## Fe2PtPdNi4 (Amm2)
DFT-PBEsol results
volume: 12 Å³/atom